formula, symmetry, method, L*, colour parameter a*, colour coordinate b*, CIELAB chroma C*
calcium zirconium manganese silicide (CaZrMn₄Si₄), "P4/mmm, tetragonal", r2SCAN, 76, -1, 3, 3
BaMgPdGe2, I-4m2, r2SCAN, 72, 1, -3, 3